First-principles data

| Formula | System | Theory | Remark | Result |
|---|---|---|---|---|
| OH-terminated α-cristobalite SiO2(101) bearing 4.9 single Si–OH groups per square nanometer | N atom (in a molecule with no bond to the surface; bonded to 2 H and N; accepting an H bond from O, donating an H bond to O) of intact adsorbed Me2NNH2, adsorption density 0.61 nm⁻² | r2SCAN ΔSCF on r2SCAN+rVV10 geometries | its lab check passed, but had no case like this | N 1s BE (vs. E_vac of the adsorbate-free surface, one-point calibration to experiment) 406.35 eV |
| a-In-Zn-O (cation ratio In:Zn = 5:1) | O atom (bonded to 4 In; 3.22 Å from the defect) at interstitial H (charge -1; as a hydroxyl; nearest metals Zn at 2.4 Å, Zn at 2.4 Å, Zn at 2.5 Å, In at 2.5 Å and In at 3.1 Å) | r²SCAN | not checked against measurements; a learned potential made the glass; metals trap two of the electrons, and in HSE06 such forms are almost never as stable as charge +1; includes a lasting rearrangement of the glass; without the cell's charged background, about 0.2 eV higher per unit of positive charge; with the core hole its sign may differ | initial-state oxygen 1s core-electron binding energy minus its mean value in the film without defects -0.46 eV; initial-state O 1s core-level binding energy shift relative to the same atom in the defect-free structure -0.29 eV |
| the reaction Al(C2H5)I2* → Al(C2H5)I* + I* on Al/Cu-terminated η2-CuAl(001) (axes b < c < a) | - | RPBE//rev-vdW-DF2 | this method puts whole depositions too far uphill | surface reaction energy ΔE, each adsorbate in its own cell 0.10 eV |
| interstitial H near the interface of Al2O3 on In-terminated InP(001) | 9.1 Å into the InP from interface 1, the upper cation-terminated (001) face of InP against Al2O3, bonded to 1 P at charge +1, bonded to 1 In at charge -1, Fermi level at the VBM of InP, against H2 molecules | HISS | one site in one model; its depth differs with its charge; not checked against measurements | ΔHf (q = -1) 2.98 eV |